Computed values

When an O atom (neighbours Ga at 1.90 Å (which has 4 O), Zn at 1.99 Å (3 O), Zn at 2.02 Å (4 O), Zn at 2.12 Å (4 O); 3.71 Å from the defect) at an O vacancy holding one H (charge 0; as H on metal; the missing O was bonded to 2 Ga and 1 Zn; nearest metals Ga at 1.7 Å, Ga at 1.9 Å, Zn at 2.3 Å, Zn at 3.0 Å and Zn at 3.3 Å) in non-crystalline Ga-Zn oxide of metal composition Ga:Zn = 1:1 is calculated with HSE06 on r2SCAN geometries (remark: a learned potential made the glass; it may ionize in a larger cell; this form is never the stable one in HSE06), the net s spin on the atom (in its PAW sphere) is 0.004 electrons and the net p spin on the atom (in its PAW sphere) is 0.018 electrons.
We ran r2SCAN meta-GGA on an In atom (neighbours O at 2.11, 2.13, 2.14, 2.18 and 2.23 Å; nearest metal Ga at 2.95 Å; 4.95 Å from the defect) at an O vacancy with one H 2.3 Å away (charge 0; as H on metal; the missing O was bonded to 2 Ga and 1 Zn; the metals nearest to the vacant site are Ga at 1.6 Å, Zn at 2.6 Å, Ga at 2.9 Å, Zn at 3.4 Å and Ga at 3.4 Å) in amorphous 2:3:1 indium-gallium-zinc oxide (remark: a learned potential made the glass; this form is never the stable one in HSE06) and found that its net s spin on the atom (in its PAW sphere) is 0.009 electrons, its net p spin on the atom (in its PAW sphere) is 0.004 electrons and its net d spin on the atom (in its PAW sphere) is 0.001 electrons.
When a Ga atom (neighbours O at 1.84, 1.86 and 1.88 Å; nearest metal Ga at 3.01 Å; 2.94 Å from the defect) with the most spin in its sphere at an O vacancy holding one H (charge 0; as H on metal; the missing O was bonded to 1 In and 2 Ga; nearest metals Ga at 1.8 Å, In at 2.2 Å, Ga at 2.3 Å, Ga at 3.3 Å and Ga at 3.7 Å) in non-crystalline In-Ga oxide of metal composition In:Ga = 1:2 is calculated with LAK on r2SCAN geometries (remark: a learned potential made the glass; this form is never the stable one in HSE06), the net s spin on the atom (in its PAW sphere) is 0.137 electrons, the net p spin on the atom (in its PAW sphere) is 0.123 electrons and the net d spin on the atom (in its PAW sphere) is -0.001 electrons.
We ran LAK on r2SCAN geometries on an In atom (neighbours O at 2.06, 2.18 and 2.18 Å; nearest metal Ga at 2.97 Å; 3.76 Å from the defect) with the most spin in its sphere at an O vacancy holding one H (charge 0; as H on metal; the missing O was bonded to 1 In, 1 Ga and 1 Zn; nearest metals In at 2.1 Å, Zn at 2.1 Å, Ga at 3.0 Å, Ga at 3.5 Å and Zn at 3.7 Å) in low-density a-InGaZnO4 (ρ = 4.75 g/cm³) (remark: a learned potential made the glass; this form is never the stable one in HSE06) and found that its net s spin on the atom (in its PAW sphere) is 0.227 electrons, its net p spin on the atom (in its PAW sphere) is 0.099 electrons and its net d spin on the atom (in its PAW sphere) is -0.007 electrons.
When an In atom (neighbours O at 2.11, 2.19, 2.19, 2.26, 2.29 and 2.35 Å; nearest metal Ga at 3.12 Å; 4.2 Å from the defect) at an O vacancy with one H 3.7 Å away (charge 0; as H on metal; the missing O was bonded to 1 In and 2 Ga; the metals nearest to the vacant site are In at 1.7 Å, Ga at 1.8 Å, In at 2.7 Å, Ga at 2.8 Å and Ga at 3.2 Å) in amorphous 1:2:1 indium-gallium-zinc oxide is calculated with LAK on r2SCAN geometries (remark: a learned potential made the glass; it may ionize in a larger cell; this form is never the stable one in HSE06), the net s spin on the atom (in its PAW sphere) is 0.005 electrons, the net p spin on the atom (in its PAW sphere) is 0.002 electrons and the net d spin on the atom (in its PAW sphere) is 0.000 electrons.
We ran LAK on r2SCAN geometries on an O atom (neighbours Zn at 1.93 Å (which has 3 O), Zn at 1.93 Å (4 O), Zn at 1.99 Å (4 O), Zn at 2.17 Å (4 O); 3.57 Å from the defect) at an O vacancy holding one H (charge 0; as H on metal; the missing O was bonded to 1 In and 2 Zn; nearest metals Zn at 1.6 Å, In at 2.1 Å, Zn at 2.3 Å, In at 2.9 Å and Zn at 3.4 Å) in non-crystalline In-Zn oxide of metal composition In:Zn = 1:1 (remark: a learned potential made the glass; this form is never the stable one in HSE06) and found that its net s spin on the atom (in its PAW sphere) is 0.005 electrons and its net p spin on the atom (in its PAW sphere) is 0.075 electrons.
When a Ga atom (neighbours O at 1.83, 1.94, 1.94, 1.95 and 2.07 Å; nearest metal Ga at 3.16 Å; 5.96 Å from the defect) at an O vacancy holding one H (charge 0; as H on metal; the missing O was bonded to 3 Ga; nearest metals Ga at 1.5 Å, Ga at 2.9 Å, Ga at 3.1 Å, Ga at 3.2 Å and Ga at 3.3 Å) in amorphous Ga-Zn oxide (Ga:Zn = 5:1) is calculated with HSE06 on r2SCAN geometries (remark: a learned potential made the glass; this form is never the stable one in HSE06), the net s spin on the atom (in its PAW sphere) is 0.003 electrons, the net p spin on the atom (in its PAW sphere) is 0.004 electrons and the net d spin on the atom (in its PAW sphere) is 0.002 electrons.
When an In atom (neighbours O at 2.05, 2.15 and 2.30 Å; nearest metal Ga at 3.18 Å; 3.12 Å from the defect) with the most spin in its sphere at an O vacancy holding one H (charge 0; as H on metal; the missing O was bonded to 3 In and 1 Ga; nearest metals Ga at 2.1 Å, In at 2.5 Å, In at 2.7 Å, In at 3.2 Å and In at 3.2 Å) in non-crystalline In-Ga oxide of metal composition In:Ga = 1:1 is calculated with HSE06 on r2SCAN geometries (remark: a learned potential made the glass; this form is never the stable one in HSE06), the net s spin on the atom (in its PAW sphere) is 0.250 electrons, the net p spin on the atom (in its PAW sphere) is 0.102 electrons and the net d spin on the atom (in its PAW sphere) is -0.001 electrons.
When a Ga atom (neighbours O at 1.89, 1.92, 1.97, 1.99 and 2.25 Å; nearest metal Ga at 2.76 Å; 1.4 Å from the defect) at an O vacancy with one H 3.3 Å away (charge 0; as H on metal; the missing O was bonded to 3 Ga; the metals nearest to the vacant site are Ga at 1.4 Å, Ga at 1.8 Å, Ga at 2.2 Å, Ga at 3.2 Å and Ga at 3.6 Å) in non-crystalline In-Ga oxide of metal composition In:Ga = 1:5 is calculated with r2SCAN meta-GGA (remark: a learned potential made the glass; this form is never the stable one in HSE06), the net s spin on the atom (in its PAW sphere) is 0.022 electrons, the net p spin on the atom (in its PAW sphere) is 0.035 electrons and the net d spin on the atom (in its PAW sphere) is 0.018 electrons.
We ran LAK on r2SCAN geometries on an O atom (neighbours Ga at 1.89 Å (which has 3 O), In at 2.12 Å (5 O), In at 2.24 Å (6 O), In at 2.61 Å (6 O); 3.39 Å from the defect) at an O vacancy with one H 2.0 Å away (charge 0; as H on metal; the missing O was bonded to 1 In, 1 Ga and 1 Zn; the metals nearest to the vacant site are Ga at 1.7 Å, In at 2.3 Å, Zn at 2.6 Å, Zn at 2.9 Å and Ga at 3.4 Å) in amorphous In-Ga-Zn oxide (In:Ga:Zn = 2:1:1) (remark: a learned potential made the glass; this form is never the stable one in HSE06) and found that its net s spin on the atom (in its PAW sphere) is 0.003 electrons and its net p spin on the atom (in its PAW sphere) is 0.047 electrons.
When a Ga atom (neighbours O at 1.86, 1.88, 1.89 and 1.92 Å; nearest metal Ga at 2.99 Å; 3.99 Å from the defect) at an O vacancy with one H 3.0 Å away (charge 0; as H on metal; the missing O was bonded to 3 Ga; the metals nearest to the vacant site are Ga at 1.2 Å, Ga at 1.8 Å, Ga at 2.5 Å, Ga at 3.1 Å and Ga at 3.2 Å) in amorphous Ga2O3 is calculated with r2SCAN meta-GGA (remark: a learned potential made the glass; this form is never the stable one in HSE06), the net s spin on the atom (in its PAW sphere) is 0.002 electrons, the net p spin on the atom (in its PAW sphere) is 0.002 electrons and the net d spin on the atom (in its PAW sphere) is 0.001 electrons.